r²SCAN+rVV10 run on CrNb3S6 [P6322] finished: heat of formation = -1.3 eV/atom